First-principles data

InGaZnO₄ (amorphous, quench rate = 3 K/ps), Zn atom (bonded to 5 O; 3.29 Å from the defect) at an O vacancy holding one H (charge -1; as H on metal; the missing O was bonded to 2 Ga and 1 Zn; nearest metals Zn at 1.4 Å, Ga at 1.4 Å, Ga at 2.0 Å, Zn at 3.4 Å and Zn at 3.7 Å)
functional: DFT (r2SCAN)
remark: such values missed their lab check; a learned potential made the glass; it may ionize in a larger cell; metals trap two of the electrons, and in HSE06 such forms are almost never as stable as charge +1
zinc-67 quadrupolar coupling C_Q: -32.8 MHz
quadrupole asymmetry parameter η: 0.40